Calculations on NiAuSn3 (P21/c) with r2SCAN+rVV10 yield a density of states within about 0.4 eV of the Fermi level of 0.412 states/eV per atom.
Calculations on a slab model of the (110) surface of Al5IrFe4 (thickness ~8 Å, Zn replacing the outermost Al atoms) with PBEsol yield a density of states within about 0.2 eV of the Fermi level of 0.726 states/eV per atom, a spin polarisation near the Fermi level of -40.36 % and a largest spin moment on one atom of 2.325 μB.
Calculations on the (001) surface of Sc3Hf2N4 (C2/m) (6.7 Å film) with HISS yield a work function of 3.66 eV.
With HISS, we obtain for the (100) surface of tetragonal Ga3MgBa (I-4m2, tetragonal) (6.8-Å-thick slab) a calculated band gap of 0.00 eV.
Calculations on monoclinic CuNiRu2 (P2/m, monoclinic) with r2SCAN+rVV10 yield a density of states within about 0.4 eV of the Fermi level of 1.196 states/eV per atom.
Calculations on the (101) surface of tetragonal MnRbP (P4/nmm, tetragonal) (14.5-Å-thick slab) with HSE12s (remark: doubtful: it includes the strain energy of another functional's geometry) yield a surface energy of 0.45 J/m2.
Calculations on monoclinic Al6BeP2As5 (C2, monoclinic) (closely spaced impurity pair) with PBEsol yield a calculated gap between filled and empty levels of 0.000 eV.
With PET-MAD-S 1.6+D3(BJ) (machine-learned potential), we obtain for monoclinic In2Ag2TeSe3 (C2, monoclinic) a volume of 28.8 Å³/atom.